Computed values

With RPBE, we obtain for silicon substituting for cobalt at the coincidence interface of B20-structure CoSi(001) with Ta-terminated TaN(0001) of WC type (interface area per antisite atom 1.54 nm², commensurate at 8:21 surface cells, 0° twist, TaN strains -0.5% / -1.5%) (remark: not checked against measurements; an idealized interface, with no sites tried inside the TaN; the interface was relaxed in a higher electronic state) a segregation energy at the most stable site, relative to a substitutional site in bulk CoSi (negative = favorable segregation) of -1.54 eV.
Calculations on Cl substituting for Co at the coincidence interface of B20 CoSi(001) with Ru(0001) (on the Co site 0.9 Å from the interface, 1 solute atom per 0.96 nm², 5:15 surface cell match, 11.6° rotation, Ru strained by 2.5% and -1.4%) with DFT (r2SCAN) (remark: not checked against measurements; an idealized interface, with no sites tried inside the Ru; r2SCAN probably overstates its magnetism; may not be fully relaxed; the host has moments that may be an artifact; the interface was relaxed in a higher electronic state; the solute relaxes over 1 Å off that site) yield a segregation energy E_seg (zero: solute substituting in bulk CoSi, negative: bound) of -2.92 eV.